Computed values

- Ba4Y4Sb3As (Amm2, #38): vdW-DF-C09 (remark: doubtful: it includes the strain energy of another functional's geometry) alloy formation enthalpy from the I4/mmm parent compounds BaYAs and BaYSb 9.338 meV/atom